First-principles data

At the DFT (PBEsol) level, ordered Mg0.4Cd0.6S0.8Te0.2(11-20) surface [#160] (6.3 Å film) shows a surface energy per unit area of 0.4 J m-2.

According to HSEsol, the (100) surface of Ca2CuO3 [Immm] (9.7 Å film) (remark: doubtful: it includes the strain energy of another functional's geometry) has a surface energy per unit area of 1.5 J m-2.

At the PET-OMAD-S (machine-learned potential) level, ordered Hf1.5Zr0.5BiP(11-20) surface [#156] (5.7 Å film) shows a surface energy per unit area of 1.5 J m-2.

According to GAM, the (11-20) surface of BaZn2Al [R-3m] (6.6 Å film) (remark: doubtful: it includes the strain energy of another functional's geometry) has a surface energy per unit area of 0.6 J m-2.